Simulation summary

reaction RuO(EtCp)* → Ru(EtCp)* + O* on Ru(10-15) precovered with 11.8 O per nm², 1.35 nm² surface supercell
functional: r2SCAN+rVV10//rev-vdW-DF2
remark: the same calculation in rev-vdW-DF2 missed its lab check on clean surfaces' barriers; the layer rearranges into a higher form than its reference, and a lower one may exist; the search may have missed a lower arrangement of the layer
activation barrier relative to the adsorbed reactant: 1.04 eV